Cl$_6$CrCs$_2$Ti (space group C2/m)
functional: r2SCAN+U
energy above the lowest-energy combination of other phases: 1 meV atom⁻¹

AgAs$_2$Cs$_2$O$_7$ (space group Imm2)
functional: r2SCAN meta-GGA
energy above the lowest-energy combination of other phases: 18 meV atom⁻¹

AsLiMn$_2$O$_6$ (space group R3)
functional: r2SCAN+U
energy above the lowest-energy combination of other phases: 19 meV atom⁻¹

Ba$_4$Fe$_3$O$_{12}$Ti (space group Im$\bar{3}$)
functional: r2SCAN meta-GGA
energy above the lowest-energy combination of other phases: 51 meV atom⁻¹

MnH2BO3(OH) (space group P21)
functional: DFT (PBE)
energy above the lowest-energy combination of other phases: 32 meV atom⁻¹

GaV2O4 (space group I41/amd)
functional: r2SCAN+U
energy above the lowest-energy combination of other phases: -58 meV atom⁻¹
total density of states (TDOS) at E$_F$: 0.13 per eV per atom

Ca2ZrCu4 (space group R-3m)
functional: r2SCAN meta-GGA
energy above the lowest-energy combination of other phases: 27 meV atom⁻¹
total density of states (TDOS) at E$_F$: 0.62 per eV per atom

F$_6$InLu (space group R$\bar{3}$)
functional: r2SCAN+U
energy above the lowest-energy combination of other phases: 39 meV atom⁻¹

P$_4$S$_{16}$ (space group P$\bar{1}$)
functional: r2SCAN+D4
energy above the lowest-energy combination of other phases: 42 meV atom⁻¹

PbSO$_4$ (lead(II) sulfate) (space group I$\bar{4}$2m)
functional: r2SCAN meta-GGA
energy above the lowest-energy combination of other phases: 10 meV atom⁻¹

Br$_2$PbTeTl$_2$ (space group P3m1)
functional: r2SCAN meta-GGA
energy above the lowest-energy combination of other phases: 21 meV atom⁻¹

CrLaS$_3$ (space group Pnma)
functional: r2SCAN meta-GGA
energy above the lowest-energy combination of other phases: 29 meV atom⁻¹

CuF$_4$K (space group C2/m)
functional: r2SCAN meta-GGA
energy above the lowest-energy combination of other phases: -10 meV atom⁻¹

Ag$_2$MgNd (space group R$\bar{3}$m)
functional: r2SCAN meta-GGA
energy above the lowest-energy combination of other phases: -8 meV atom⁻¹
total density of states (TDOS) at E$_F$: 0.81 per eV per atom

AuBaFTe (space group P4/nmm)
functional: r2SCAN+rVV10
energy above the lowest-energy combination of other phases: 55 meV atom⁻¹

CoF$_7$KMn (space group Imma)
functional: r2SCAN+U
energy above the lowest-energy combination of other phases: 25 meV atom⁻¹

CaCl$_4$Pd (space group P$\bar{4}$2$_1$m)
functional: r2SCAN+rVV10
energy above the lowest-energy combination of other phases: 86 meV atom⁻¹

Ba$_7$O$_{12}$ (space group I4mm)
functional: r2SCAN meta-GGA
energy above the lowest-energy combination of other phases: 19 meV atom⁻¹

U2O3Cl4 (space group C2/m)
functional: r2SCAN+rVV10
energy above the lowest-energy combination of other phases: -21 meV atom⁻¹

La3SbTe3 (space group C2)
functional: r2SCAN+rVV10
energy above the lowest-energy combination of other phases: -19 meV atom⁻¹

Fe$_2$GaMoO$_6$ (space group R3)
functional: r2SCAN+U
energy above the lowest-energy combination of other phases: 40 meV atom⁻¹

AuInZr (space group F$\bar{4}$3m)
functional: DFT (PBE)
energy above the lowest-energy combination of other phases: -26 meV atom⁻¹

Ac$_6$O$_{11}$Sr$_2$ (space group R$\bar{3}$m)
functional: r2SCAN meta-GGA
energy above the lowest-energy combination of other phases: 41 meV atom⁻¹

Cr5O9Cl6 (space group R3)
functional: r2SCAN+rVV10
energy above the lowest-energy combination of other phases: 83 meV atom⁻¹